Simulation summary

crystal; functional; remark; 0 K dissociation energy [eV]
HfCl3(NiPr2)⁻(g) → HfCl3(g) + NiPr2⁻(g); ωB97M-V//ωB97X-D3(BJ); not checked against measurements; 4.21
gas-phase dissociation WO2(OiPr)2⁺ → WO(OiPr)2⁺ + O; ωB97M-V//ωB97X-D3(BJ); not checked against measurements; 4.09
gas-phase dissociation TiCpMe⁺ → TiMe + Cp⁺; ωB97M-V//ωB97X-D3(BJ); "not checked against measurements; unsure, as CCSD(T) disagrees"; 6.43
gas-phase dissociation Ti(NH2)3(NMe2)⁻ → Ti(NH2)2(NMe2) + NH2⁻; ωB97M-V//ωB97X-D3(BJ); not checked against measurements; 3.27
the gas-phase dissociation Ta(SH)3⁻ (rearranged) → Ta(SH)2 + SH⁻; ωB97M-V//ωB97X-D3(BJ); "not checked against measurements; a ground state's spin is unsure"; 4.83
gas-phase dissociation In(CH2SiMe3)Cl2⁻ → InCl2 + CH2SiMe3⁻; ωB97M-V//ωB97X-D3(BJ); not checked against measurements; 3.65
fragmentation of gaseous LuS⁺ to Lu⁺ and neutral S; ωB97M-V//ωB97X-D3(BJ); not checked against measurements; 3.39
rearranged ZnCl(OAc)⁺ → Zn(OAc) + Cl⁺ (gas phase); ωB97M-V//ωB97X-D3(BJ); not checked against measurements; 7.15